DFT results

MACE-MPA-0 (machine-learned potential) predicts that Cu₂GeO₃ in Imm2 has a lowest optical phonon at the zone centre (negative if imaginary) of -42.96 cm⁻¹.